First-principles data

Within MGGAC, InAl3Sb4 [#25] is found to have a theoretical smallest direct gap of 1.849 eV. Within DFT-r2SCAN, GaAl2As3 [#156] is found to have a theoretical smallest direct gap of 1.553 eV. Cs2HfCl4Br2 [#12] was studied in AM05, where its theoretical smallest direct gap equals 3.719 eV. CsRb2Au3Sb2 [#166] was studied in DFT-HSE06, where its theoretical smallest direct gap equals 1.651 eV and its hole mass (harmonic mean over directions) equals 0.468 m_e. Within DFT-PBEsol, KNa2POS3 [#8] ((001)-plane biaxial strain: +1.5%) is found to have a theoretical smallest direct gap of 3.065 eV. Within DFT-r2SCAN, barium zincate [#152] (uniaxial strain ε = -3.6% along [0001]) is found to have a theoretical smallest direct gap of 3.017 eV. When GaP0.8As0.2 (alloy, F-43m) is measured, the smallest direct gap is 2.44 eV (polycrystal, 1e+17 carriers per cm³, 300 K, electroreflectance). Ga5P4As [#160] (cell parameters taken from Ga5P4Sb) was studied in DFT-HSE06, where its theoretical smallest direct gap equals 1.784 eV. Li2AlInSe4 [#82] was studied in HISS, where its theoretical smallest direct gap equals 3.711 eV, its hole mass (harmonic mean over directions) equals 0.639 m_e, its shear modulus (Hill average) equals 18.39 GPa, its Young's modulus (Hill average) equals 47.70 GPa, its elastic constant C11 equals 53.92 GPa and its elastic constant C12 equals 26.58 GPa.